Q: What does r2SCAN give for barium metaniobate (space group Pmma, no. 51)?
A: The density ρ is 5.48 g/cm^3, the energy above the convex hull of competing phases is 36 meV per atom and the cohesive energy of the solid is 6.63 eV/atom.
As measured, BaNb2O6 (phase not stated) has a density of 5.44 g/cm³.

Q: What does AMSET without the carriers' screening of phonons (r2SCAN's bands fitted to HSE06's, with spin-orbit coupling) give for Ag2In2SeS3 (space group C2)?
A: The relative contribution of polar optical phonons to electron scattering in the pure crystal at 600 K is 92 %, the best-to-worst-axis S²σ ratio at 600 K from AMSET, at the electron concentration that maximizes the best-axis S²σ is 1.1, the n-type PF_max at 600 K (AMSET, best axis) is 4.7 μW/(cm K²), the electrical conductivity σ calculated with AMSET for 10¹⁹ cm⁻³ electron doping at 600 K is 157 S/cm and the μ_n from AMSET at 600 K and 10¹⁹ electrons/cm³ is 98 cm2/V·s.

Task: estimate the r2SCAN result for Re3Fe (space group P63/mmc).
Answer: heat of formation 0.07 eV/atom

Q: What does r2SCAN+rVV10 with the gap of VASP's G0W0 from r2SCAN, with independent particles give for Co(SO4)F (space group P-1, no. 2) (gap: G0W0, wavelength: 365, period: 100, width: 30, height: 150)?
A: The index of refraction of the film at 365 nm is 1.69 and the extinction coefficient k of the film at 365 nm is 0.94.

Q: What does r2SCAN give for CuIn3P2Te2 (space group P-4m2, no. 115)?
A: The volume per atom is 27.9 Å3/atom.

Q: What does Boltzmann equation in r2SCAN+U give for ZnCrP2O7 (space group P-1, no. 2)?
A: The relative contribution of phonon coherences to the lattice thermal conductivity at 300 K (BTE, r2SCAN+U) is 19.00 % and the r2SCAN+U BTE mode-averaged phonon linewidth normalized by frequency at 300 K is 2.70 %.

Q: What does r2SCAN give for the (12-32) surface of V3Mn3Si2 (space group R32)?
A: The surface energy σ is 2.13 J m⁻².

Q: What does r2SCAN give for Cu3AsS4 (space group P-43m, no. 215)?
A: The heat of formation is -0.27 eV/atom.
Measurements on Cu3AsS4 (enargite, Pmn21) find a formation enthalpy of -179 kJ/mol, or -0.2319 eV/atom (298.15 K).

Task: estimate the r2SCAN+U result for Bi3FeO7 (space group P21).
Answer: volume per atom 13.9 Å3/atom

Task: estimate the at 1064 nm, r2SCAN carried to HSE06's gap by Miller's rule result for ordered Hf0.5Zr0.5O2 (space group P-4m2, no. 115).
Answer: maximum SHG coefficient d for parallel pump and harmonic polarizations at 1064 nm 0.92 pm/V, powder SHG coefficient at 1064 nm 0.67 pm/V and phase-matched second-harmonic figure of merit d_eff²/n³ at a fundamental wavelength of 1064 nm 0.06 pm²/V²

Task: estimate the r2SCANh result for RbPbIO6 (space group P6322).
Answer: calculated bandgap 2.95 eV

Task: estimate the HSE06 result for ordered Ga0.5Al0.5N (space group P3m1, no. 156).
Answer: calculated bandgap 4.25 eV

Task: estimate the full matrix elements in PBEsol, on HSE06's bands result for ZnTe (space group F-43m) (carriers: both).
Answer: mobility of electrons from a full-matrix-element calculation 1200 cm2/V·s and μ_h from full matrix elements 140 cm2/V·s

Q: What does r2SCAN give for Ni2Ru (space group Immm, no. 71)?
A: The volume per atom is 11.7 Å3/atom.

Task: estimate the G0W0 from r2SCAN result for Au2InGa2 (space group P6_3/mmc, no. 194).
Answer: excited-electron lifetime at 2 eV from one-shot GW 14.3 fs, G₀W₀ IMFP for 2 eV electrons 14.4 nm, G₀W₀ IMFP for 5 eV electrons 2.8 nm, G0W0 quasiparticle lifetime of holes 2 eV below the Fermi level 8.4 fs and hot-hole inelastic mean free path λ_h at 2 eV from one-shot GW 8.0 nm

Task: estimate the r2SCAN result for defect chalcopyrite HgAl2S4.
Answer: density ρ 4.00 g/cm^3, energy above the convex hull of competing phases -32 meV per atom and cohesive energy of the solid 3.76 eV/atom
In experiments on HgAl2S4 (I-4), the density is 4.11 g/cm³ (tetragonal, chalcopyrite type, X-ray density).

Q: What does r2SCAN give for the (110) surface of Hf3P (space group P42/n)?
A: The work function is 3.25 eV.

Task: estimate the Boltzmann equation in r2SCAN+rVV10 result for rhombohedral antimony telluride (space group R-3m, no. 166).
Answer: proportion of κ_L due to wave-like phonon tunnelling at 300 K (Boltzmann equation, r2SCAN) 9.69 %, r2SCAN+rVV10 anisotropy ratio (max/min) of the lattice thermal conductivity at 300 K 2.85, 300 K lattice thermal conductivity (LTC) in the lowest-κ direction from r2SCAN Boltzmann transport calculations 0.72 W/m·K, mean fractional phonon linewidth ⟨Γ/ω⟩ at T = 300 K from vdW-corrected r²SCAN 3.2 % and r2SCAN BTE lattice thermal conductivity at 300 K, averaged over x, y and z 1.61 W/m·K
As measured, Sb2Te3 (R-3m) has a thermal conductivity of 2.4 W/(m K) (tetradymite, 300 K).

Q: What does r2SCAN give for a spinel zinc ferrite(311) slab (remark: may be polar)?
A: The surface energy σ is 1.24 J m⁻².

Task: estimate the r2SCAN, Reuss's bound at 300 K result for TiV3B8 (space group P6/mmm, no. 191).
Answer: r2SCAN-calculated K_Reuss at 300 K 270.8 GPa

Task: estimate the r2SCAN+rVV10 result for Tm5S7 (space group C2/m, no. 12).
Answer: width of the transparency window above the lowest plasmon 0.17 eV, spectral bandwidth of optical hyperbolicity 0.59 eV, CIELAB chroma C*_ab 9, L* 46, a* (redness/greenness) 2 and CIELAB b* -8

Q: What does r2SCAN give for Mg4FeRh5 (space group P4/mmm, no. 123)?
A: The density ρ is 7.67 g/cm^3, the energy above the convex hull of competing phases is 3 meV per atom, the cohesive energy of the solid is 4.31 eV/atom and the total density of states (TDOS) at E_F is 0.36 per eV per atom.

Task: estimate the Meep, on r2SCAN with the gap of HSE06 result for BaGd2O4 (space group Pnma).
Answer: wire-grid polarisation extinction ratio for 365 nm light 0.0 dB and wire-grid polarizer transmittance at 365 nm 96 %

Q: What does Boltzmann equation in r2SCAN+U give for KGdMo2O8 (space group P-1)?
A: The relative contribution of phonon coherences to the lattice thermal conductivity at 300 K (BTE, r2SCAN+U) is 28.25 % and the r2SCAN+U BTE mode-averaged phonon linewidth normalized by frequency at 300 K is 3.48 %.

Task: estimate the r2SCAN+U result for MnCrTi(PO4)3 (space group R3c, no. 161).
Answer: bulk modulus 147 GPa

Task: estimate the HSE06 result for InAlTe2 (space group I4/mcm).
Answer: total magnetic moment per atom 0.00 μB/atom

Q: What does HSE06 give for sodium triniobate (space group P2_1/c, no. 14)?
A: The calculated smallest valence-to-conduction band separation at the same k-point is 4.73 eV, the calculated E_g (with SOC) is 4.73 eV, the density ρ is 4.87 g/cm^3 and the energy above the convex hull of competing phases is -4 meV per atom.

Q: What does r2SCAN give for GdIrGa5 (space group P4/mmm, no. 123)?
A: The max. atomic moment is 7.08 μB, the net magnetization is 0.00 T, the absolute DOS spin polarization at E_F is 0.00 % and the FM stabilisation energy against the most favourable competing order is -24 meV per magnetic atom.

Q: What does r2SCAN give for AgMnInTe3 (space group I-42d)?
A: The heat of formation is -0.45 eV/atom.

Q: What does r2SCAN give for layered lithium trititanate?
A: The bulk modulus is 103 GPa.

Task: estimate the G0W0 from r2SCAN (with r2SCAN's spin-orbit coupling added) result for rutile germanium dioxide (space group P4_2/mnm, no. 136).
Answer: minimum vertical band gap from one-shot GW with spin-orbit coupling 4.40 eV and calculated difference between the direct and fundamental band gaps (G0W0+SOC) 0.00 eV

Task: estimate the r2SCANh result for ZnBeO2 (space group Pna2_1, no. 33).
Answer: total magnetic moment per atom 0.00 μB/atom